Calculated properties

| formula | symmetry | system | theory | remark | result |
|---|---|---|---|---|---|
| ordered InSe₀.₅S₀.₅ | R3m | neutral S_Se, supercell size: 28 atoms, reference: pure elements | PET-OMat-S+D3(BJ) (machine-learned potential) | - | formation enthalpy -0.26 eV |
| CoNi₃Si₈ | Pmmm | neutral Coᵢ, cell size N_atoms = 24 | GGA-PBEsol | - | mean density of states in a window of roughly ±0.4 eV centred on E_F 0.212 states/eV per atom |
| YC₆ | P6₃/mmc | neutral Cᵢ, supercell size: 42 atoms, chemical potential limit: C-rich | GGA-PBE | doubtful: it includes the strain energy of another functional's geometry | formation enthalpy 2.55 eV |
| TiPtSe₄ | P3̄m1 | Rh_Pt, 1 of 6 replaced | r2SCAN+D3(BJ)-ATM | doubtful: the average over energy may be far from the value at the Fermi level itself, and can even change the other way | mean density of states in a window of roughly ±0.4 eV centred on E_F 0.305 states/eV per atom |
| MoFePt2 | P4/mmm | - | EAM (force field) | - | modulus of rigidity (Hill average) 48.59 GPa; VRH-averaged elastic modulus E 134.9 GPa; elastic modulus C11 317.0 GPa; elastic modulus C12 127.6 GPa; elastic modulus C13 182.2 GPa; elastic modulus C33 209.2 GPa |
| ordered Sn₀.₅Ge₀.₅Bi₂Te₄ | Cm | 2D slab, layer count 1 | HSE06@PBE | doubtful | EA 4.76 eV |
| Si2N2O | Cmc21 | P substituting for O, 25% P | r²SCAN | - | calculated largest gap near E_F 3.230 eV; calculated electronic gap between occupied and empty levels 1.310 eV |
| Cu₂Al₃(0001) surface | P3̄m1 | 5.0 Å thick | GGA-PBEsol | - | calculated bandgap energy 0.00 eV |